compound  case  theory  remark  result
BC_ad → B_ad + C_ad on rhodium (111)  -  rev-vdW-DF2  not checked against measurements  ΔE of reaction with adsorbates at infinite separation -0.29 eV
SiH2OH(a) → SiHOH(a) + H(a) on the Si-terminated (110) face of Mo3Si  -  RPBE//rev-vdW-DF2  not checked against measurements  ΔE of reaction with adsorbates at infinite separation 0.12 eV
SiI2CH2CHCH2_ad → SiICH2CHCH2_ad + I_ad on IrSi (011) (Si-terminated, axes b < a < c)  -  r2SCAN+rVV10//rev-vdW-DF2  not checked against measurements  ΔE of reaction with adsorbates at infinite separation -0.82 eV
the reaction IrO(cod)* → IrO* + cod* on Ir(211)  cod: 1,5-cyclooctadiene  rev-vdW-DF2  this method puts whole depositions too far uphill  ΔE of reaction with adsorbates at infinite separation -0.65 eV
a-Ta2O5 with a surface OH coverage of 4.7 per nm²  reaction HfCp(OMe)3 → HfC8H14O3(H)* (in which the surface's O-H bond parts, with what it took from the surface in brackets; HfCp(OMe)3 = (cyclopentadienyl)trimethoxohafnium), surface cell area 1.27 nm²  rev-vdW-DF2//r2SCAN+rVV10  not checked against measurements; one patch of a glass that a learned potential made; the slab has a lower form  reaction energy before product desorption, relative to the separated reactants -2.00 eV
reaction chain-C6* → CCCCC* + C* on Al/Ir-terminated IrAl(110)  chain-C6: a chain of bare carbon atoms  RPBE//rev-vdW-DF2  not checked against measurements  ΔE of reaction with adsorbates at infinite separation 0.91 eV
bare Ru(0001)  reaction TiI4 → TiI3* + I*, 1.01 nm² cell  r2SCAN+rVV10  not checked against measurements; other bonds change too  reaction energy before product desorption, relative to the separated reactants -6.61 eV
Cu2O(100) with 5.6 bridging OH per nm² (a model of copper's native oxide)  reaction TiCl4 → TiCl3* + Cl* (with one of the surface's OH pulled off it and onto the Ti, so that the unit has no bond to the surface), 1.43 nm² cell  HSE06-D3(BJ)//r2SCAN+rVV10  not checked against measurements; a product has no bond to the surface, and might desorb  reaction energy before product desorption, relative to the separated reactants -1.97 eV
surface reaction MoO2I2* + H* ⟶ MoO2I* + HI* on the Mo(110) slab  -  RPBE//rev-vdW-DF2  this method puts whole depositions too far uphill; a bond is so stretched that an adsorbate may be little more than its pieces  ΔE of reaction with adsorbates at infinite separation 1.98 eV
a-Al2O3 with a surface OH coverage of 7.2 per nm²  reaction O-H* + Ru(cymene)(chd) → O-Ru(chd)(cymene·H)* (Ru(cymene)(chd) = (1,3-cyclohexadiene)(p-cymene)ruthenium), surface cell area 1.11 nm²  HSE06-D3(BJ)//r2SCAN+rVV10  not checked against measurements; one patch of a glass that a learned potential made; the slab has a lower form  reaction energy before product desorption, relative to the separated reactants 0.03 eV
otherwise clean Si(001)-2×1, with one Ga atom just under the site  reaction H* + H* → H2(g) (recombinative desorption) at neighbouring atoms of two dimers in one row (Si-H and Si-H), 2.36 nm² cell  RPBE//r2SCAN+rVV10  not checked against measurements; a bare dimer is flat rather than buckled in some state  ΔE_r to the adsorbed product state, prior to desorption 1.86 eV
OH-terminated amorphous SiO2 (4.1 OH/nm²)  reaction O-H* + O-Ru(EtCp)* → (O)2Ru* + EtCpH (later ligand exchange; following O-H* + Ru(EtCp)(dmpd) → O-Ru(EtCp)* + Hdmpd; the grafted Ru is bonded to one O and one OH of the surface; dmpd = 2,4-dimethylpentadienyl), 1.45 nm² supercell  ωB97M-V//r2SCAN+rVV10  not checked against measurements; may be largely strain; one patch of a glass that a learned potential made  reaction energy with products at infinite separation 3.93 eV; ΔE_r to the adsorbed product state, prior to desorption 0.96 eV; energy needed to release the adsorbed product into the gas phase 2.98 eV
reaction AlH(EtCp)* → AlH* + (EtCp)* on Al-terminated RuAl(100)  -  r2SCAN+rVV10//rev-vdW-DF2  this method puts whole depositions too far uphill  ΔE of reaction with adsorbates at infinite separation 0.29 eV
reaction Zr(Cp)* → Zr(cyclo[CCHCHCHCH])* + H* on Si-terminated ZrSi2(021) (axes c < a < b)  -  rev-vdW-DF2  this method puts whole depositions too far uphill  ΔE of reaction with adsorbates at infinite separation 0.34 eV
amorphous Si3N4 with 4.3 NH2 and 4.3 NH per nm²  reaction [C4H7O2]* + Ru(tmm)(CO)3 → [C4H7O2]Ru(tmm)(CO)2* + CO (Ru(tmm)(CO)3 = tricarbonyl(trimethylenemethane)ruthenium) at a full inhibitor layer of butanoic acid (bound by nPrCOOH + NH2* → C4H7O2* + NH3; 4.3 per nm²), less one molecule per cell,, 1.16 nm² cell  HSE06-D3(BJ)//r2SCAN+rVV10  not checked against measurements; its edge-sharing tetrahedra may be unusually reactive; one patch of a glass that a learned potential made; the slab has a lower form  reaction energy before product desorption, relative to the separated reactants 1.34 eV; reaction energy to the fully separated products, referenced to the separated reactants 1.34 eV
a-HfO2 with a surface OH coverage of 6.7 per nm²  reaction HfCl4 → HfCl3* + Cl* at a full inhibitor layer of trimethoxy(propyl)silane (bound by Si(nPr)(OMe)3 + H* → SiC5H13O2* + CH4O; 2.5 per nm²), less one molecule per cell,, surface cell area 1.19 nm²  HSE06-D3(BJ)//r2SCAN+rVV10  not checked against measurements; one patch of a glass that a learned potential made  reaction energy before product desorption, relative to the separated reactants -1.42 eV